DFT results

r²SCAN+rVV10 predicts that Li29MgZnO(CN2)15(NH2) [P1] has a mean atomic volume of 11.6 Å3/atom.
r2SCAN meta-GGA gives hafnium germanide (HfGe2) [Amm2, no. 38] a ρ of 9.98 g/cm^3, a decomposition energy ΔEd (compound minus competing phases) of 61 meV per atom, an energy of cohesion of 5.13 eV atom⁻¹ and a Fermi-level density of states of 0.29 per eV per atom.
r2SCAN meta-GGA gives calcium germanide (CaGe) [I4_1/amd, no. 141] an E_form of -0.72 eV atom⁻¹.
r2SCAN meta-GGA gives palladium selenide (Pd7Se4) [P2_12_12, no. 18] a shear modulus μ of 29 GPa and a modulus of elasticity in tension of 80 GPa.
r²SCAN+rVV10 gives Sr2Pb6La4V5S22 [P-1] a ρ of 5.50 g/cm^3, a decomposition energy ΔEd (compound minus competing phases) of 2 meV per atom, an energy of cohesion of 4.90 eV atom⁻¹ and a Fermi-level density of states of 0.00 per eV per atom.
r2SCAN meta-GGA gives barium platinum oxide (BaPt3O4) [Pm-3n, no. 223] a K0 of 184 GPa.
HSE06 hybrid DFT predicts that Bi2NiO6 [P42/mnm] has a magnetic moment of 0.00 μB/atom.
r²SCAN+rVV10 gives CdGaSbTe [R3m] an E_form of -0.32 eV atom⁻¹.
r2SCAN meta-GGA gives WOsIr2 intermetallic [Pmmn, no. 59] a magnetic moment of 0.00 μB/atom.
r²SCAN+rVV10 predicts that the (0001) facet of cesium scandium sulfide (CsSc2S3) [P-3m1, no. 164] has a surface energy of 0.49 J/m2.
r2SCAN meta-GGA gives ZrOsTe [F-43m] a ρ of 10.73 g/cm^3, a decomposition energy ΔEd (compound minus competing phases) of 196 meV per atom and an energy of cohesion of 5.91 eV atom⁻¹.
DFT (PBEsol) predicts that B2Po2O7(11-1) surface [C2/m, no. 12] has a surface energy of 0.19 J/m2.
DFT-LDA predicts that In2Ti4N3 [R-3m] has a K0 of 180 GPa.
band alignment (HSE06, as a correction to r²SCAN+rVV10) gives the (100) facet of radium telluride (RaTe) [Fm-3m, no. 225] (against: water) a CBM energy above the H⁺/H₂ level at pH 7 (HSE06) of 1.82 eV, a depth of the valence band edge below the water oxidation level at pH 7 with the HSE06 hybrid functional of -0.49 eV and a limiting margin by which the HSE06 band edges straddle the water redox potentials at pH 7 of -0.49 eV.
r²SCAN+rVV10 gives bismuth indium sulfide (BiInS3) [P321, no. 150] an E_form of -0.57 eV atom⁻¹.
r2SCAN meta-GGA predicts that yttrium technetium oxide (Y3TcO7) [C222_1, no. 20] has a mean atomic volume of 13.1 Å3/atom.
r2SCAN meta-GGA predicts that alpha-Bi2O3 has a weighted surface energy of the Wulff shape of 0.37 J/m2, an area fraction of the dominant facet family in the Wulff shape of 28 %, an ECS flatness of 1.18, an elongation of the equilibrium crystal habit of 1.29, a sphericity Ψ of the equilibrium particle shape of 0.89 and an energy of formation of a 5 nm nanocrystal of -1.232 eV atom⁻¹.
HSE06 hybrid DFT predicts that Sn5Sb2Te2 [P-3m1] has a calculated energy band gap of 0.00 eV.
r2SCAN meta-GGA gives the (100) facet of lithium silver gold fluoride (Li8Ag32AuF39) [P4, no. 75] a surface energy of 0.48 J/m2.
r²SCAN+rVV10 gives Cs2InIrTe2Se2 [R-3m] a ρ of 6.75 g/cm^3, a decomposition energy ΔEd (compound minus competing phases) of 102 meV per atom and an energy of cohesion of 3.59 eV atom⁻¹.
r2SCAN meta-GGA predicts that CuPS [Pna2_1, no. 33] has a mean atomic volume of 17.1 Å3/atom.
r2SCAN meta-GGA gives ytterbium lutetium tantalum oxide (Yb2LuTaO6) [P2_1/c, no. 14] a K0 of 168 GPa.
r²SCAN+U+rVV10 predicts that beta-FeMoO4 has a mean atomic volume of 13.6 Å3/atom.
r2SCAN meta-GGA gives Li3LaGdNb19O32 [P1, no. 1] a ρ of 5.75 g/cm^3, a decomposition energy ΔEd (compound minus competing phases) of 150 meV per atom and an energy of cohesion of 6.58 eV atom⁻¹.